DFT results

At the r²SCAN+rVV10 with HSE06 band edges level, Co_Zn in wurtzite zinc telluride (space group P63mc) shows a PL band width W(300 K) for hole capture by the -1 state of 0.21 eV.
According to HSE06, Si on Hf's site next to W on Hf's site in HfZrO4 (space group Pc) (an ordered alloy) has an E(0/-1) - E_VBM of 4.41 eV and an E_CBM - E(0/-1) of 1.18 eV.